First-principles data

r2SCAN+SOC gives FeSr$_2$O$_3$ (space group #71) a net magnetization of 0.50 Bohr magnetons per atom.

r²SCAN predicts that Cr$_4$MnCaSe$_8$ (space group #216) (-0.5% uniaxial strain along [111]) has a net magnetization of 1.21 Bohr magnetons per atom.